Simulation summary

According to PBE0-D3(BJ), the gas-phase reaction As(hmds)3 → As(hmds)2 + hmds (hmds: bis(trimethylsilyl)amido) has an interatomic distance from arsenic to the nitrogen atom of the leaving ligand in the reactant of 1.885 Å, a total Mayer-Wiberg bond order to the leaving ligand of 0.86, an inverse compliance constant of the breaking bond of 233 N/m, a total Bader charge of the departing ligand in the reactant complex of -0.50 e and a vertical bond dissociation energy, electronic energy only of 324 kJ mol⁻¹.

According to r2SCAN+rVV10, the reaction O-[C6H11]* + MoO2Cl2 → O-MoO2Cl* + [C6H11]Cl at a full inhibitor layer of 3-hexyne (bound by hexyne + H* → C6H11*; 2.7 per nm²), less one molecule per cell, on native oxide of molybdenum, modeled as amorphous MoO$_{3}$ with 4.1 OH per nm² (in-plane cell area 1.46 nm²) (remark: an unconfirmed saddle; one patch of a glass that a learned potential made) has a Bader partial charge on the reacting O atom in the transition-state structure of -1.00 e, a Bader partial charge on the reacting C atom in the transition-state structure of 0.19 e, a Bader partial charge on the reacting Mo atom in the transition-state structure of 2.42 e and a Bader partial charge on the reacting Cl atom in the transition-state structure of -0.20 e.

At the HSE06 level, an Y substitutional on Ba in tetragonal barium titanium oxide [No. 99] (remark: the perfect host is probably unstable at 0 K; the host's gap is unsure; this method missed its lab check) shows a charge-state transition level (+/0) referenced to the VBM of 3.33 eV and a charge-state transition level (+/0) under the CBM of 0.04 eV.

At the RPBE//rev-vdW-DF2 level, the surface step TiF* + H* → Ti* + HF* on TiN(100) terminated by both N and Ti (remark: a structure isn't fully relaxed; freeing the products takes more than this barrier; a reactant or product has no intact minimum) shows an activation barrier from reactants adsorbed at infinite separation of 2.12 eV.

At the ωB97M-V//r2SCAN+rVV10 level, AlMe3 adsorbed on GaN(0001), with three Cl for every four top Ga atoms (coverage 0.95 per nm², reacted: split into AlC2H6Cl (with Cl from the surface, unbound) and CH3 (on Ga), 1 Al-C bond opened) (remark: not checked against measurements; the slab has an unscreened polarization field; counts from the monomer, though the vapour can be largely dimers; other products may be lower) shows a ΔE$_{ads}$, reactive, from the gas phase (exothermic < 0) of -1.18 eV.

According to RPBE//rev-vdW-DF2, CH$_{3}$NC(CH$_{3}$)(O)NCH$_{3}$ on the (111) surface of rhodium (remark: the same calculation in rev-vdW-DF2 missed its lab check) has a ΔE$_{form}$ (ref. CH$_{4}$(g), NH$_{3}$(g), H$_{2}$O(g), H$_{2}$(g)) of 7.07 eV.

According to rev-vdW-DF2, MoCl$_{5}$ on NH-precovered Mo(110) (5.3 NH/nm²) (slab cell with a surface area of 1.12 nm²) (remark: the layer rearranges into a higher form than its reference, and a lower one may exist; an adsorbed state may be short-lived; it may split as it lands) has a d$_{min}$(Mo_ads-Mo_surf) of 2.70 Å, a nearest surface Mo distance from adsorbate Cl of 2.48 Å and a d$_{max}$(Mo-Cl) within the adsorbate of 2.86 Å.

At the HSE06 (partly with r2SCAN force constants) + T-matrix and Boltzmann transport level, a P substitutional on Ge in zinc-blende GeSi (ordered host, defect in charge state +1, excluding free-carrier scattering) (remark: the same calculation in r2SCAN missed its lab check on dopants that give free carriers; the real, disordered material conducts heat much less well) shows a critical defect density n$_{c}$ for a 10% loss of lattice thermal conductivity (LTC) at 300 K of 2e+19 cm⁻³ and a critical defect density n$_{c}$ for a 50% loss of lattice thermal conductivity (LTC) at 300 K of 3.2e+20 cm⁻³.

At the harmonic transition-state theory on r2SCAN+rVV10//rev-vdW-DF2 level, CNH$_{2}$* → NH$_{2}$* + C* on Al-terminated Al$_{3}$Ta(110) (remark: the same calculation in rev-vdW-DF2 missed its lab check on barriers) shows a log10(k$_{f}$/s⁻¹) at 200 °C of 4.8, a log10(k$_{f}$/s⁻¹) at 300 °C of 6.3 and a log10(k$_{f}$/s⁻¹) at 400 °C of 7.3.

According to RPBE on r2SCAN geometries, Sn on Ir's site at the intrinsic stacking fault on (111) in Ir [Fm-3m] (remark: not checked against measurements) has a segregation energy at the site closest to the fault plane (negative = bound) of -0.259 eV.

According to harmonic transition-state theory on RPBE//rev-vdW-DF2, CFCO* dissociation into CF* and CO* on Ru(0001) has a log10(k$_{f}$/s⁻¹) at 200 °C of 11.5, a log10(k$_{f}$/s⁻¹) at 300 °C of 11.8, a log10(k$_{f}$/s⁻¹) at 400 °C of 12.0 and a base-10 logarithm of the per-site reverse rate constant in s⁻¹ at 300 °C and unit coverages of -2.5.

According to PBEsol, the band of the torsion of CH3 bonded to N (mixed with the torsion of CH3 bonded to C; Hf-N stretch of N bonded to two C and Hf; one mode per cell) at the reacting site after the step Si-H* + Hf(NEtMe)4 → Si-Hf(NEtMe)3* + HNEtMe on Si(111) with a full monolayer of H in on-top sites (1.2 nm² per periodic cell) (remark: not checked against measurements; the product may have lower forms) has an IR band intensity per simulation cell (electric field along the surface normal) of 0.1 km/mol.

At the PBEsol + Landauer transport level, the asymmetric 43.1° grain boundary (3 -15 5)/(13 -9 3) (Σ37) in fcc Cu (remark: the same calculation in r2SCAN missed its lab check) shows a specific resistance of 0.205 fΩ m², a mean probability of electron backscattering into the (3 -15 5) grain for incidence from that grain of 18.4 %, a mean probability of electron backscattering into the (13 -9 3) grain for incidence from that grain of 19.6 % and a Landauer conductance per unit cross-sectional area of 0.9278 ×10¹⁵ S/m².

According to LAK on r2SCAN geometries, a Zn atom (neighbours O at 1.93, 1.95, 1.95 and 2.12 Å; H at 1.96 Å; nearest metal Zn at 2.98 Å; 1.96 Å from the defect) at interstitial H (charge 0; as H on metal; nearest metals Zn at 1.7 Å, Zn at 2.0 Å, Ga at 2.6 Å, Ga at 3.3 Å and In at 3.3 Å) in amorphous In-Ga-Zn oxide (In:Ga:Zn = 1:1:2) (remark: a learned potential made the glass; the structure isn't a minimum in HSE06; this form is never the stable one in HSE06) has a local s spin magnetization inside the PAW sphere of -0.009 electrons, a n$_{p}$↑ − n$_{p}$↓ within the atomic PAW sphere of -0.007 electrons and an on-site d spin population (PAW sphere) of 0.041 electrons.

At the r2SCAN+rVV10 with HSE06 band edges level, a Sn substitutional on P in As1 In4 P3 [No. 215] (ordered phase of the alloy) (remark: this method missed its lab check) shows a charge-state transition level (+/0) referenced to the VBM of 0.23 eV, a charge-state transition level (+/0) under the CBM of 0.92 eV, a charge-state transition level (0/-) referenced to the VBM of 0.52 eV and a charge-state transition level (0/-) under the CBM of 0.63 eV.

According to r2SCAN + Boltzmann transport with a constant mean free path, SrNiGe (strontium nickel germanide) [No. 62] (DFT-r2SCAN optimised structure, b$_{0}$ < a$_{0}$ < c$_{0}$) (remark: this method missed its lab check; so anisotropic that a polycrystal's value can lie far from the mean) has an ordinary Hall coefficient R$_{0}$ at 295 K in a weak field parallel to a (negative for electron-like carriers) of -2.57 ×10⁻¹⁰ m³/C, an ordinary R$_{H}$ (B ∥ b, B → 0, 295 K) of -3.18 ×10⁻¹⁰ m³/C, a 295 K low-field ordinary Hall coefficient (B along c, electrons negative, holes positive) of -4.97 ×10⁻¹⁰ m³/C and a direction-averaged initial slope dρ_H/dB of the ordinary Hall resistivity at 295 K (negative if electron-like) of -3.57 ×10⁻¹⁰ m³/C.